First-principles data

Q: What does r²SCAN give for tetragonal ThTiO$_4$ (space group I4$_1$/a)?
A: The V/N is 13.1 Å3/atom.